First-principles data

Calculations on PdAuY₂ (Fm3̄m) with vdW-DF3-opt2 yield a lowest zone-center optical phonon frequency (negative if imaginary) of 54.43 cm⁻¹.
With DFT-r2SCAN, we obtain for GeS2 (Fdd2) (-0.8% uniaxial strain along [010]) a lowest zone-center optical phonon frequency (negative if imaginary) of 35.14 cm⁻¹.
With DFT-HSE06, we obtain for FeCa₂O₃ (Immm) (with the lattice vectors of Sr₂FeO₃) (remark: doubtful) a lowest zone-center optical phonon frequency (negative if imaginary) of -122.9 cm⁻¹.
With DFT-HSE06, we obtain for In₂Co₂LaB (P4/mmm) (remark: doubtful) a lowest zone-center optical phonon frequency (negative if imaginary) of 71.38 cm⁻¹.
With DFT-PBEsol, we obtain for AlIn₅As₆ (P3m1) (-0.75% [11̄00] uniaxial strain) a lowest zone-center optical phonon frequency (negative if imaginary) of 27.68 cm⁻¹.
With PET-MAD-S 1.6+D3(BJ) (machine-learned potential), we obtain for Hg₅CdS₄Te₂ (P3m1) (+3% [112̄0] uniaxial strain) a lowest zone-center optical phonon frequency (negative if imaginary) of 11.31 cm⁻¹.
With DFT-HSE06, we obtain for Sn₂Sc₆C (Fm3̄m) a lowest zone-center optical phonon frequency (negative if imaginary) of 108.1 cm⁻¹.
Calculations on stannite HgCu₂GeS₄ (I4̄2m) ((110) plane strained biaxially by -0.5%) with DFT-PBEsol yield a lowest zone-center optical phonon frequency (negative if imaginary) of 43.01 cm⁻¹.
With DFT-r2SCAN, we obtain for GaTlCs₂Cl₆ (Fm3̄m) a lowest zone-center optical phonon frequency (negative if imaginary) of 13.27 cm⁻¹.
Calculations on Ca2SbBr (P4/mmm) with DFT-r2SCAN yield a lowest zone-center optical phonon frequency (negative if imaginary) of 59.92 cm⁻¹.
With vdW-DF-C09, we obtain for CdZnSeTe (R3m) a lowest zone-center optical phonon frequency (negative if imaginary) of 14.68 cm⁻¹.
Calculations on KI₂ (C2/m) with DFT-PBEsol yield a lowest zone-center optical phonon frequency (negative if imaginary) of 13.48 cm⁻¹, an average high-frequency dielectric constant of 4.578 and a directionally averaged long-wavelength refractive index of 2.140.